Compound & Space group & Case & Functional & Remark & Valence band maximum below the vacuum level [eV] \\
\hline
monoclinic SnPtSe$_4$ & C2/m, monoclinic & free-standing 2D crystal, 3L & HSE06 & - & 5.95 \\
Pd$_3$V$_2$S$_8$ & - & free-standing 2D crystal & optB86b-vdW & - & 6.98 \\
orthorhombic Cd$_4$HgS$_4$Se & Imm2, orthorhombic & (010)-oriented surface, 4.2 Å thick & HSE06 & - & 6.12 \\
CsAlSe2 & C2/c & (001) surface, 22.2 Å film & PBEsol & - & 5.19 \\
RaCrS2 & - & (001) film, about 9 Å thick (on the ordered crystal's own axes), with Se for the outermost S & HSE06 & - & 4.00 \\
Bi$_5$SbS$_3$Te$_6$ & - & neutral S monovacancy (VS) (site 1 of 3) in a sheet, supercell size: 30 atoms & HSE03 & doubtful: the cells may differ in a second way, such as a distortion that only some of them made, so their differences needn't come from the stated change & 5.12 \\
monoclinic ordered Sn$_{0.5}$Ge$_{0.5}$ & P2$_1$, monoclinic & (001)-oriented surface, H-capped slab of thickness 15.1 Å & r2SCAN & - & 5.01 \\
rhombohedral ordered Ba$_{0.5}$Sr$_{0.5}$Te & R-3m, rhombohedral & (10-10)-oriented surface, 8.3 Å thick & HSE06 & - & 4.34 \\
Cd4ZnSTe4 & R3m & (11-20) surface, 4.4 Å film & PBEsol & - & 5.48 \\
monoclinic BaTiO$_3$ (barium titanate) & C2/m, monoclinic & (001)-oriented surface, 18.1 Å thick & r2SCAN & - & 6.33 \\
Ga2SSeTe & Cm & (0 1 0) surface, 7.8 Å slab & MS1 & - & 5.86 \\
hexagonal SrHOCl & P6$_3$mc, hexagonal & (11-20)-oriented surface, 4.1 Å thick & HISS & - & 7.97 \\